[r2SCAN] Rh5PdAl6 (Immm) (remark: elastically unstable): 44 component of the elastic stiffness tensor in Voigt notation = 113 GPa, 55 component of the elastic stiffness tensor in Voigt notation = -8.4 GPa, 66 component of the elastic stiffness tensor in Voigt notation = 114 GPa
[r²SCAN+rVV10] BaGa2As (Cm): real part of the relative permittivity at 633 nm = 13, dielectric loss factor ε″ at 633 nm wavelength = 18
[HSE06] C12H15NO8S (P2_1): calculated lowest direct bandgap = 6.55 eV, calculated E_g^SOC = 6.49 eV
[r2SCAN] NbMnAl2 (P4/mmm): occupation n_4d per Nb atom = 4.4, occupied Nb 4d band center relative to the Fermi level = -2.20 eV, occupation n_3d per Mn atom = 5.8, occupied Mn 3d band center relative to the Fermi level = -2.29 eV, occupation n_3p per Al atom = 2.3, occupied Al 3p band center relative to the Fermi level = -3.47 eV
[r²SCAN+rVV10] CsPbTbCl6 (P312): ab-plane hole mass = 5.9 mₑ, c-axis hole effective mass = 20 mₑ
[r2SCAN] Ti8GaSb2 (C2/m): Fermi-level density of states g(E_F) in the presence of SOC = 0.52 per eV per atom
[r2SCAN] Y2HfZn6 (P6/mmm): reflectivity at 450 nm = 37 %, reflectivity at 550 nm = 50 %, reflectivity at 633 nm = 58 %, reflectivity at 650 nm = 59 %
[r2SCAN] ZrRhPdAu (Pmmm): EFG V_zz (Pd) = -7.04 ×10²¹ V/m², EFG asymmetry parameter η at the Pd site = 0.54, absolute value of eQV_zz/h at the palladium nucleus = 112 MHz, max. NQR freq. (Pd) = 32.1 MHz
[r2SCAN] Mo3Cr5 (Cmmm): N_4d(E_F) of Mo in states/(eV·Mo atom) = 0.24, N_3d(E_F) of Cr in states/(eV·Cr atom) = 0.11
[r2SCAN] La3Co4Zn2 (C2/m): modulus of rigidity (G) = 17.1 GPa, E-modulus = 47.4 GPa, Poisson's coefficient ν = 0.39, ρ = 7.26 g/cm^3, inverse volume compressibility = 68.1 GPa, A_U = 2.5
[r2SCAN] hexagonal MnPtGa: site-projected magnetic moment of Mn = 4.03 μ_B, site-projected magnetic moment of Pt = 0.12 μ_B, site-projected magnetic moment of Ga = -0.06 μ_B
[r2SCAN] Ba5Ga3Al2Sn (P-6m2): occupation n_3p per Al atom = 2.6, occupied Al 3p band center relative to the Fermi level = -2.35 eV, occupation n_5s per Sn atom = 1.7, occupied Sn 5s band center relative to the Fermi level = -6.60 eV, occupation n_5p per Sn atom = 4.3, occupied Sn 5p band center relative to the Fermi level = -1.23 eV